tiemannite (mercury selenide)
functional: HSE06
zone-center transverse-optic mode frequency ω_TO: 119 cm⁻¹
expt.: zone-centre TO phonon 130 cm⁻¹ (zinc blende, 298 K, resonance Raman scattering)

cubic aluminum antimonide
functional: PBEsol
zone-center transverse-optic mode frequency ω_TO: 311 cm⁻¹
expt.: zone-centre TO phonon 319 cm⁻¹ (zincblende)

perovskite KMgF3 (space group Pm-3m)
functional: HSEsol
remark: the highest polar mode's
zone-center transverse-optic mode frequency ω_TO: 477 cm⁻¹

YVO4 (space group I41/amd)
functional: r²SCANh
remark: the highest polar mode's
zone-center transverse-optic mode frequency ω_TO: 832 cm⁻¹